Calculated properties

compound & space group & case & expt. & functional & remark & result \\
\hline
AlPS4 & I-4 & - & - & PET-OMAD-S (machine-learned potential) & - & lowest zone-centre optic mode frequency (negative when imaginary) 95.24 cm^-1 \\
corundum-type In2O3 & R-3c & +4.5% shear strain between [1-100] and [0001] & unstrained In2O3 (bixbyite, Ia-3): electronic permittivity 4.6; unstrained In2O3 (cubic, Tl2O3 type, Ia-3): refractive index 2.08 (at 589.3 nm) & r2SCAN+D3(BJ) & - & lowest zone-centre optic mode frequency (negative when imaginary) 126.8 cm^-1; average electronic part of the relative permittivity 4.450; directionally averaged long-wavelength refractive index 2.110 \\
SnCSi2S8 & P3m1 & - & - & SevenNet-l3i5 (machine-learned potential) & - & lowest zone-centre optic mode frequency (negative when imaginary) -135.5 cm^-1 \\
h-BN & P6_3/mmc & 4 GPa & - & GFN1-xTB (tight binding) & - & lowest zone-centre optic mode frequency (negative when imaginary) 47.32 cm^-1 \\
cinnabar-type HgTe & - & 1 GPa & - & r2SCAN & - & lowest zone-centre optic mode frequency (negative when imaginary) 22.46 cm^-1 \\
KNbO3 & Amm2 & strained +4.5% in shear between [001] and [010] & - & PBE & doubtful & lowest zone-centre optic mode frequency (negative when imaginary) -55.19 cm^-1 \\
RbCdSb & P4/nmm & +2.4% (001) biaxial strain, out-of-plane dimension fixed & - & r2SCAN & - & lowest zone-centre optic mode frequency (negative when imaginary) 42.14 cm^-1 \\
CoPt3SiGe3 & Pm & - & - & MACE-MPA-0 (machine-learned potential) & - & lowest zone-centre optic mode frequency (negative when imaginary) 53.98 cm^-1 \\
ordered Cd0.5Zn0.5Cl2 & - & free-standing 2D crystal & - & optB88-vdW & doubtful: the pseudopotential, basis or grid may have caused an error & lowest zone-centre optic mode frequency (negative when imaginary) -150.9 cm^-1 \\
SbBr3 & C2/m & -2.4% axial strain in the [100] direction & - & PET-MAD-S 1.6+D3(BJ) (machine-learned potential) & - & lowest zone-centre optic mode frequency (negative when imaginary) -37.23 cm^-1 \\
rock-salt LiBr & - & strained +5.4% in shear between [001] and [110] & unstrained LiBr (Fm-3m): electronic permittivity 3.16, refractive index 1.784 (at 589 nm, 298 K) & PBE & - & lowest zone-centre optic mode frequency (negative when imaginary) 137.1 cm^-1; average electronic part of the relative permittivity 3.418; directionally averaged long-wavelength refractive index 1.849 \\
cubic TiC & - & (111) biaxial strain, ε = +3% & - & GFN1-xTB (tight binding) & - & lowest zone-centre optic mode frequency (negative when imaginary) 326.8 cm^-1 \\
TiCoAg2Al2 & Amm2 & - & - & PET-OMat-S (machine-learned potential) & doubtful: it relaxed to a cell whose proportions differ from the given one's by over 8% & lowest zone-centre optic mode frequency (negative when imaginary) 100.4 cm^-1 \\
ordered Sc0.5Al0.5N & P3m1 & +3% (0001) biaxial strain, out-of-plane dimension fixed & - & PBE & - & lowest zone-centre optic mode frequency (negative when imaginary) 211.0 cm^-1; average electronic part of the relative permittivity 5.958 \\
LaScAl2O6 & Imm2 & at 1.5 GPa & - & PBEsol & - & lowest zone-centre optic mode frequency (negative when imaginary) -125.5 cm^-1; average electronic part of the relative permittivity 4.624; directionally averaged long-wavelength refractive index 2.150 \\
Cd2HgSeTe2 & I-4m2 & - & - & PBEsol+D3 & - & lowest zone-centre optic mode frequency (negative when imaginary) 19.07 cm^-1 \\
HfSSe & P3m1 & +2.25% shear strain between [1-100] and [0001] & - & PBE+D3(BJ) & - & lowest zone-centre optic mode frequency (negative when imaginary) 110.2 cm^-1 \\
HgZnTe2 & P3m1 & - & - & PBEsol & - & lowest zone-centre optic mode frequency (negative when imaginary) 23.54 cm^-1 \\
Zn4GeSiO8 & I-4 & - & - & MACE-MPA-0+D3(BJ) (machine-learned potential) & - & lowest zone-centre optic mode frequency (negative when imaginary) 87.90 cm^-1 \\
La3YC & Pm-3m & - & - & PBEsol & - & lowest zone-centre optic mode frequency (negative when imaginary) 60.99 cm^-1 \\
Hf3Si3N8 & R-3m & - & - & PET-OMat-S+D3(BJ) (machine-learned potential) & - & lowest zone-centre optic mode frequency (negative when imaginary) 107.8 cm^-1 \\
4H-SiC & P6_3mc & -2% axial strain in the [11-20] direction & - & PBEsol & - & lowest zone-centre optic mode frequency (negative when imaginary) 185.6 cm^-1 \\
B2Al2P3As & Amm2 & - & - & PET-OMAD-S+D3(BJ) (machine-learned potential) & - & lowest zone-centre optic mode frequency (negative when imaginary) 99.40 cm^-1 \\
TaNb2WC4 & R3m & - & - & PET-OMAD-S (machine-learned potential) & - & lowest zone-centre optic mode frequency (negative when imaginary) 77.07 cm^-1 \\
Li8GeO6 & R-3 & - & - & SevenNet-0+D3(BJ) (machine-learned potential) & - & lowest zone-centre optic mode frequency (negative when imaginary) 207.9 cm^-1 \\
ThB6 & Pm-3m & (001) biaxial strain, ε = +0.8% & - & PBEsol & - & lowest zone-centre optic mode frequency (negative when imaginary) 173.0 cm^-1 \\
delafossite CuInO2 & R-3m & - & - & LDA & - & lowest zone-centre optic mode frequency (negative when imaginary) 119.2 cm^-1 \\
ReSeTe & - & free-standing 2D crystal & - & PBE & - & lowest zone-centre optic mode frequency (negative when imaginary) 136.4 cm^-1 \\
MnWSi2 & Amm2 & - & - & PET-OMat-S (machine-learned potential) & - & lowest zone-centre optic mode frequency (negative when imaginary) 182.5 cm^-1 \\
K2TaBiO6 & Fm-3m & - & - & MACE-MPA-0 (machine-learned potential) & - & lowest zone-centre optic mode frequency (negative when imaginary) 88.86 cm^-1 \\
NaCl-type SnSe & - & (001) biaxial strain, ε = -0.8% & - & PBEsol & - & lowest zone-centre optic mode frequency (negative when imaginary) 41.21 cm^-1 \\
MgSiN2 & P3m1 & - & - & PBE & - & lowest zone-centre optic mode frequency (negative when imaginary) 209.3 cm^-1 \\